Within r2SCAN+rVV10, MnPd(001) on Ni(100) is found to have a work of separation of 4.33 J/m², a shortest distance across of 2.36 Å and a contact potential of -0.42 eV. Within r2SCAN+rVV10, rhombohedral Ga2O3(0001) on Cu(111) (remark: this method missed its lab check) is found to have a static permittivity of the film along the normal of 17.8. a film of Al(001) on B-terminated MgB2(10−14) (aluminium diboride structure) was studied in r2SCAN+rVV10, where its work of separation equals 1.88 J/m², its work of adhesion (at most twice the metal's surface energy) equals 1.88 J/m², its contact angle equals 55 degrees and its spacing equals 1.10 Å. cubic BN(100) on monoclinic BiVO4(010) was studied in r2SCAN+rVV10, where its work of separation equals 3.93 J/m², its shortest distance across equals 1.47 Å and its interface dipole equals 2.49 eV. a film of Pd(111) on Bi2O3(010) (bismite structure) was studied in r2SCAN+rVV10, where its spacing equals 2.09 Å. TaAs(103) on AlAs(110) was studied in r2SCAN+rVV10 (remark: this method failed a lab check: work of separation), where its work of separation equals 0.88 J/m². Within r²SCAN, Y5Si3 on Si(001), with segregated Sn is found to have an interface energy of 0.22 J/m². Rh(111) on SrMg2N2(0001) was studied in r2SCAN+rVV10, where its shortest distance across equals 2.10 Å and its interface dipole equals 2.12 eV. the Mg/InAlAs2(001) interface was studied in r²SCAN, where its interface energy equals -0.20 J/m². Within r2SCAN+rVV10 with dielectric-dependent hybrid r2SCAN band edges, the AgAlS2(101)/CuInS2(101) interface, fit 2 (remark: this method missed its lab check) is found to have a valence offset (film less substrate) of -1.26 eV and a conduction offset (film less substrate) of 1.39 eV. Fm-3m GeTe(111) on R-3m UO2F2(0001) was studied in r2SCAN+rVV10, where its work of separation equals 0.34 J/m², its shortest distance across equals 2.79 Å and its interface dipole equals -1.78 eV. Within r2SCAN+rVV10, monolayer PtS2 on Os(10-10) (remark: the sheet didn't stay whole) is found to have a unrelaxed work of separation of 2.888 J/m², a spacing of 1.822 Å, a work function of the contact of 5.160 eV and a change of vacuum level on adding the sheet of 0.359 eV.